Formula & Space group & System & Method & Result \\
\hline
Mg$_{2}$NiGa$_{3}$ intermetallic & - & thin (010)-oriented layer, thickness ≈ 8 Å, indices referred to the ordered cell & vdW-DF2 & electron work function 4.13 eV \\
In$_{2}$AlN$_{2}$As & P3m1, trigonal & Se$_\text{As}$ center, 1-in-4 replacement & r2SCAN+SOC & density of electronic states g(E) within roughly 0.4 eV on either side of the Fermi level 0.064 states/eV per atom \\
PdCuGa intermetallic & - & thin (100)-oriented layer, approximately 8 Å thick, with Pt on the outermost Cu sites & PBEsol & electron work function 4.83 eV \\
In3GaAl3P7 & Imm2 & Cd substituting for In (site 1 of 3), 1 in 6 & PBEsol & calculated widest DOS gap near the Fermi level E$_{F}$ 1.167 eV; calculated HOMO-LUMO gap 0.000 eV \\